First-principles data

Within r²SCAN+rVV10 + harmonic transition-state theory on rescaled rev-vdW-DF2 geometries and vibrations, O diffusion toward the bulk at the Si-terminated Mo₃Si(110) surface (oxygen coverage 1.5 nm⁻², from the most favorable site on the surface to the most favorable one at most 2.15 Å beneath it) (remark: not checked against measurements) is found to have a log10 of the rate constant in s⁻¹ (200 °C) of -21.1, a log10 of the rate constant in s⁻¹ (300 °C) of -15.2 and a log10 of the rate constant in s⁻¹ (400 °C) of -11.0. Within ωB97M-V//ωB97X-D3(BJ), the gas-phase dissociation PH2(iPr)⁺ → PH(iPr)⁺ (rearranged) + H (remark: not checked against measurements) is found to have a dissociation energy at 0 K of 2.42 eV. a slab model of the orthorhombic Pca21 HfO₂ (101) surface (free-standing, 8 cation layers) (c is the polar axis, no adsorbates, in-plane lattice allowed to relax, areas and surface polarity labels refer to the as-cut slab) was studied in r²SCAN+rVV10 (remark: not checked against measurements; the film left that phase as it relaxed, and what it became depends on the search), where its mean bond length of O bound to 2 cations (at the polarization's positive face) equals 2.00 Å, its mean Bader charge of O bound to 2 cations (at the polarization's positive face) equals -1.26 e, its mean bond length of O bound to 3 cations (at the polarization's positive face) equals 2.10 Å and its mean Bader charge of O bound to 3 cations (at the polarization's positive face) equals -1.30 e. A Ga atom (bonded to 5 O; 3.90 Å from the defect) at an O vacancy holding one H (charge -1; as H on metal; the missing O was bonded to 1 In and 2 Ga; nearest metals Ga at 1.7 Å, Ga at 1.9 Å, In at 2.0 Å, In at 3.2 Å and Ga at 3.2 Å) in amorphous InGaO_x (In/Ga = 3/1) was studied in r2SCAN (remark: not checked against measurements; a learned potential made the glass; it may ionize in a larger cell; metals trap two of the electrons, and in HSE06 such forms are almost never as stable as charge +1; without the cell's charged background, about 0.2 eV higher per unit of positive charge; with the core hole its sign may differ), where its initial-state Ga 1s binding-energy shift (relative to its element's mean in the defect-free film) equals -0.25 eV and its initial-state Ga 1s binding-energy shift (relative to the same atom without the defect) equals -0.04 eV. Within transition-state theory on HSE06-D3(BJ)//r²SCAN+rVV10, H2 adsorbed on N-MoOF₃* on amorphous Si₃N₄ (4.3 NH₂ nm⁻², 4.3 NH nm⁻²) formed from MoOF₄ and N-H* by HF elimination (slab cell with a surface area of 1.16 nm²) (remark: not checked against measurements; one patch of a glass that a learned potential made; the slab has a lower form) is found to have a log10 of the rate constant of molecular desorption in s⁻¹ (150 °C) of 12.8, a log10 of the rate constant of molecular desorption in s⁻¹ (250 °C) of 12.8, a log10 of the rate constant of molecular desorption in s⁻¹ (350 °C) of 12.9 and a log10 of the rate constant of molecular desorption in s⁻¹ (450 °C) of 12.8. Within PBEsol, the band of the antisymmetric As-H stretch of AsH2 bonded to Si (one mode per cell) at the reacting site after the step AsH3(g) → AsH2* + H* (at the two atoms of one dimer (bare Si and bare Si)) on clean Si0.5Ge0.5(001)-2×1 (A_cell = 2.5 nm²) (remark: not checked against measurements; the product may have lower forms; rough, from few k-points) is found to have an infrared intensity (per cell, summed over both in-plane directions) of 64 km/mol. An H atom (neighbours Ga at 1.56 Å (which has 3 O); nearest O at 2.74 and 2.89 Å) at an O vacancy holding two H (charge +2; as one H on metal and a hydroxyl; the missing O was bonded to 2 Ga and 2 Zn; nearest metals Ga at 1.8 Å, Zn at 2.6 Å, Zn at 2.9 Å, Ga at 3.0 Å and Zn at 3.1 Å) in amorphous GaZnO_x (Ga/Zn = 1/1) was studied in HSE06 on r²SCAN geometries (remark: such values missed their lab check, which had only other elements; a learned potential made the glass), where its quadrupole coupling C_Q of ²H equals 0.076 MHz and its field-gradient asymmetry η equals 0.04. Mn segregated to the Σ11 (113)[11̄0] symmetric tilt GB in face-centred cubic Ir (Ir-site substitution, solute areal density 1.17 nm⁻²) was studied in LDA + Landauer transport (remark: the same calculation in r2SCAN missed its lab check on pure metals' clean boundaries; what a magnetic solute adds depends strongly on the functional; may not be converged), where its specific resistance added to the clean boundary's equals 0.034 fΩ m², its specific resistance equals 0.310 fΩ m², its mean electron reflection probability equals 39.0 % and its Landauer conductance per area equals 1.257 ×10¹⁵ S/m².